AlInN2 (Cm, No. 8), ε_biax = +1.6% in the (001) plane by HSE06@PBE => calculated band gap 2.2 eV [experimental value: Al0.5In0.5N (alloy, wurtzite, P63mc): optical gap = 2.56 eV (film, sputtered on sapphire, degenerate n-type 10^20-10^21 cm-3, Burstein-Moss shifted)]
LiTaO3 (Cmcm) by PBEsol => density 5.606 g/cm³, mean distance to the nearest neighbour 1.903 Å, lattice constant a 6.589 Å, lattice constant b 7.526 Å, lattice constant c 5.636 Å, shortest distance from Ta to another atom 1.795 Å [experimental value: LiTaO3 (trigonal, R3c): density = 7.45 g/cm³ (single crystal, 298 K)]